Computed values

ordered CdS0.5Se0.5 [P3m1], Bi substituting for Se, substituted fraction x = 1/9 by PBEsol → largest local magnetic moment (spin contribution) 0.249 μB
TiZr2Se6, neutral Zr-site vacancy in a sheet, supercell of 36 atoms by LDA (remark: doubtful: the moment doesn't fit the electron count, so bands are partly filled on this k-mesh) → calculated width of the largest electronic gap close to E_F 0.300 eV, calculated energy gap between occupied and unoccupied states 0.000 eV
AlHf3N [Cmcm] by PBEsol → length of lattice vector a 3.281 Å, lattice parameter b 11.28 Å, c-axis length 8.812 Å
half-Heusler NiScSb [F-43m], neutral Sb self-interstitial, 24 atoms per supercell, pure elements as reference by PBEsol → energy of formation 5.24 eV
In6AlGaN8 [Cm] by SevenNet-0 (machine-learned potential) → incompressibility 131 GPa
WMo3N4 [P-6m2], neutral N interstitial, 32-atom cell by PBEsol → electronic DOS in a window of about ±0.4 eV centered on the Fermi energy 0.359 states/eV per atom
LuYF6 [P2/m] by PBEsol → calculated width of the largest electronic gap close to E_F 6.826 eV, calculated energy gap between occupied and unoccupied states 6.826 eV
Ga2InPSb2 [P3m1] by PBE → cell volume per atom 28.9 A^3/atom
Ti2CN [P4/mmm], (110) face, 8.5 Å thick film by PBEsol → surface energy per unit area 1.62 J m-2
InAgI4 [P2/m], atomically thin sheet, 1L by PBE+D3 → ionisation energy 5.57 eV
Ta2C [Fd-3m], (001) face, 8.8 Å thick film by optB88-vdW → work function φ 4.30 eV
Cu3Li [Fmmm], neutral Cu-site vacancy (site 1 of 2), biaxially strained by -0.5% in the (110) plane, supercell of 32 atoms, copper-rich by PET-MAD-S 1.6 (machine-learned potential) → energy of formation 1.16 eV
cubic AlP by PBEsol → electron effective mass 0.32 m0
YSe [I4/mmm], P substituting for Se, -2.4% biaxial strain in the (001) plane, 1/16 doping by PET-OMat-S (machine-learned potential) → ΔE_sub -0.32 eV
H2Zn4AsPO10 [P1] by r2SCAN → directional harmonic mean hole mass ⟨1/m_h*⟩⁻¹ 2.887 m0
MgCdGe2As4 [I-4] by PBE → Hill shear modulus 25.75 GPa, VRH Young's modulus 66.26 GPa, max. Γ phonon freq. (computed cell) 278.3 cm^-1, mixing enthalpy with respect to I-42d CdGeAs2 and I-42d MgGeAs2 -0.356 meV atom⁻¹, Hill-averaged Poisson ratio 0.287, longitudinal wave speed c_L in a polycrystal 4.299 km/s
PdAs2 [C2/c], (001) face, 10.6 Å thick film by HSE06 → work function φ 4.93 eV
ordered InGa0.5Al0.5O3 [R3] by SevenNet-l3i5 (machine-learned potential) → Hill shear modulus 77.76 GPa, VRH Young's modulus 201.1 GPa, second-order elastic constant C11 317.4 GPa, second-order elastic constant C12 143.8 GPa, second-order elastic constant C13 86.23 GPa, second-order elastic constant C33 228.6 GPa
Al2CoIr [P4/mmm], Au substituting for Co, 25% Au substitution by PBEsol → length of lattice vector a 2.950 Å, c-axis length 5.942 Å, mean distance between the dopant and its 8 nearest neighbours 2.613 Å, ΔV_atom/V_atom 4.559 %
MoSeTe [R3m], atomically thin sheet, number of layers: 2 by rSCAN → calculated lowest direct band-gap energy E_dir 0.910 eV
AuCuSn2 [P-3m1], (11-20) surface, 8.5 Å film by RPBE → electronic DOS in a window of about ±0.2 eV centered on the Fermi energy 0.428 states/eV per atom
K2Cu2Cl3Br3 [Cm] by PBE (remark: doubtful: it includes the strain energy of another functional's geometry) → formation enthalpy -1.00 eV atom⁻¹
inverse Heusler AlCoMn2, (110) face, 6.0 Å thick film by PBEsol (remark: doubtful) → magnetic moment 1.05 μB/atom
InScO3 [C2/m] by PBE → electron effective mass 0.41 m0
Al3PAs2 [I-4m2], (100) face, 5.9 Å thick film by PBEsol → electron affinity χ 5.31 eV
ordered HgS0.6Se0.4 [R3m], (11-20) face, 4.2 Å thick film by LDA → calculated bandgap 1.35 eV
HfZrS4 [C2/m], sheet, 1 layer by PBE+D3(BJ) → ionisation energy 6.36 eV
W2TaSi6 [Fmmm], (001) face, 13.8 Å thick film by PBE → surface energy per unit area 2.24 J m-2
ordered In0.125Ga0.125Al0.75As [P1] by r2SCAN → directional harmonic mean hole mass ⟨1/m_h*⟩⁻¹ 0.232 m0
Co3Al2Fe [P-3m1] by PET-OMat-S (machine-learned potential) → Hill shear modulus 100.0 GPa, VRH Young's modulus 253.4 GPa, max. Γ phonon freq. (computed cell) 354.4 cm^-1, mixing enthalpy with respect to Pm-3m CoAl and Pm-3m CoFe -4.143 meV atom⁻¹, Hill-averaged Poisson ratio 0.267, longitudinal wave speed c_L in a polycrystal 6.774 km/s
ordered Sb2Se1.5Te1.5 [P-1], Ge substituting for Sb (next to 2 Se and 4 Te), substituted fraction x = 1/12 by PBE+D3(BJ) → length of lattice vector a 4.129 Å, lattice parameter b 7.072 Å, c-axis length 10.11 Å, mean distance between the dopant and its 6 nearest neighbours 2.919 Å, ΔV_atom/V_atom -2.095 %
TaW2MoSe8 [Pmm2], neutral W vacancy (site 2 of 2), 24-atom cell, from the pure elements by PET-MAD-S 1.6 (machine-learned potential) (remark: doubtful: it includes the strain energy of another functional's geometry) → energy of formation 4.42 eV